Simulation summary

We ran r²SCAN on orthorhombic AgTaP$_2$O$_6$(P$_2$O$_7$) (P2$_1$2$_1$2$_1$, no. 19) and found that its average Bader volume per Ag atom is 19.6 Å³, its average Bader volume per Ta atom is 8.9 Å³, its average Bader volume per P atom is 2.9 Å³ and its average Bader volume per O atom is 16.6 Å³.